Simulation summary

At the hybrid DFT (HSE06) level, a Zr-on-Ca substitution in CaWO4 (calcium tungstate) (C2/c) (1 in 4) (remark: doubtful: it includes the strain energy of another functional's geometry) shows a substitution energy of 2.0 eV.

According to PET-OMat-S (machine-learned potential), a 2D sheet of In4Al3GaS6Se2 has a ΔH_f of -0.7 eV atom⁻¹.

According to hybrid DFT (HSE06), the (100) surface of AgAl (C2/m) (8.2 Å film) has a calculated E_g of 0.0 eV.

At the r2SCAN+D3(BJ) level, a S-on-Se substitution (site 3 of 7) in Nb2W2Se7Te (P1) (1 in 14) shows a substitution energy of -0.4 eV.

At the DFT (r2SCAN) level, Pd substituting for Ir in Y2IrNiAl (Imm2) (16.7% Pd) shows a density of states within about 0.4 eV of the Fermi energy of 0.707 states/eV per atom.

According to optB86b-vdW, La2Zn2CdGa2 (C2/m) (remark: doubtful: it includes the strain energy of another functional's geometry) has a ΔH_f of -0.5 eV atom⁻¹.

According to DFT (r2SCAN), Au6GeBi2 (P-3m1) (remark: doubtful: it includes the strain energy of another functional's geometry) has a ΔH_f of 0.1 eV atom⁻¹.

At the PBEsol+DMFT level, Ta2CrFe3 (R-3m) shows a largest persistent d-electron local moment in the paramagnet of 0.451 μB, a maximum equal-time d-shell moment of 1.973 μB and a quasi-particle mass in units of the bare band mass of 1.432.

At the hybrid DFT (HSE06) level, In2Al3P5 (R3m) shows a calculated E_g of 1.8 eV.

At the DFT-PBEsol level, Ni2CuBi4 (P21/m) shows a density of states within about 0.4 eV of the Fermi energy of 0.405 states/eV per atom.

According to WC, Ru substituting for Mg in MgB4 (Pnma) (1 in 8) (remark: doubtful: the moment doesn't fit the electron count, so bands are partly filled on this k-mesh) has a cell spin magnetic moment of 0.889 μB and a max. atomic spin moment m_s of 0.669 μB.

According to BLYP+D3, a neutral S monovacancy (1-fold site) in AlPS4 (aluminum thiophosphate) (C2/m) (48-atom cell, from the pure elements) (remark: doubtful: it includes the strain energy of another functional's geometry) has a ΔE_f of 2.0 eV.

At the DFT-PBEsol level, Cu7In6 (R-3m) shows a ΔH_f of 0.0 eV atom⁻¹.

At the hybrid DFT (HSE06) level, Sc6Co3As2P (C2) shows a ΔH_f of -0.8 eV atom⁻¹.

According to DFT-PBEsol, a Cr-on-Si substitution in reidite (zirconium silicate) (I41/a) (1 in 8) has a cell spin magnetic moment of 2 μB and a max. atomic spin moment m_s of 1.523 μB.

According to DFT-PBEsol, a Mo-on-Sc substitution in Sc2SbTe (R-3m) (1 in 14) has a substitution energy of 3.8 eV.

At the DFT-PBEsol level, an InGa4P4Sb(1 0 0) slab (Imm2) (7.9 Å film) shows a surface formation energy of 0.7 J/m^2.

According to hybrid DFT (HSE06), a slab cut parallel to the (10-11) plane of SiO2 (silica) (about 14 Å thick, with Se for the outermost O) has a calculated E_g of 2.5 eV.

According to DFT-PBEsol, a S-on-O substitution in Ti4Ni2O (Fd-3m) (1 in 4) (remark: doubtful: two programs disagree under PBEsol) has a cell spin magnetic moment of 0.000 μB.

At the DFT (r2SCAN) level, a Lu-on-Hf substitution (site 2 of 2) in Hf3N4 (hafnium(IV) nitride) (C2/m) (1 in 12) shows an a of 10.59 Å, a cell length b of 3.214 Å, a lattice parameter c of 5.663 Å, a mean dopant–neighbour distance over the 6 closest atoms of 2.280 Å and a ΔV_atom/V_atom of 0.896 %.

At the r2SCAN-L level, MnNi3Ga2 (P-3m1) shows a net spin moment of 0.7 μB per atom.

According to DFT (r2SCAN), a Ga-on-Zn substitution in MgHg2ZnS4 (R3m) (1 in 4) has a substitution energy of 1.2 eV.

At the MGGAC level, a neutral In monovacancy (next to 2 As and 2 P) in In4NP2As (Pmm2) (32-atom cell) shows a density of states within about 0.4 eV of the Fermi energy of 0.218 states/eV per atom.

At the r2SCAN+D3(BJ)+SOC level, the (100) surface of Mg2Y2Cu (Ibam) (12.7 Å film) shows a density of states within about 0.2 eV of the Fermi energy of 0.879 states/eV per atom.

At the DFT-PBEsol level, Fe2CoPt3 (P2/m) shows a softest optical mode frequency at q = 0 (negative if unstable) of 73.76 cm^-1.

According to HISS+SOC, a slab cut parallel to the (001) plane of SrNi2In2 (about 10 Å thick (on the ordered crystal's own axes), with Tl for the outermost In) has a work function Φ of 4.1 eV.

At the hybrid DFT (HSE06) level, a Zr5Zn4Ga(1 1 0) slab (P4/mmm) (8.7 Å film) shows a calculated E_g of 0.0 eV.

According to HSE03, a neutral native Ca interstitial in Ca2IrO4 (Cmmm) (28-atom cell) has a density of states within about 0.4 eV of the Fermi energy of 0.324 states/eV per atom.

According to DFT (LDA), a PdAu4In(1 0 0) slab (C2/m) (13.0 Å film) has a density of states within about 0.2 eV of the Fermi energy of 0.362 states/eV per atom.

At the DFT-PBEsol level, a Ti4CrGe3(1 0 1) slab (I4/mcm) (11.0 Å film) (remark: doubtful) shows a surface formation energy of 2.1 J/m^2.

According to hybrid DFT (HSE06), a MgSc2Pd4Sn(11-20) slab (R-3m) (11.4 Å film) (remark: doubtful: it includes the strain energy of another functional's geometry) has a surface formation energy of 1.2 J/m^2.

At the DFT (r2SCAN) level, a neutral Pd-on-Sb antisite (site 3 of 3) in Sr2PdPt3Sb4 (P-4m2) (30-atom cell) shows a mean outward relaxation of the nearest neighbours around the defect of 0.225 Å and a greatest distance moved by any host atom of 0.336 Å.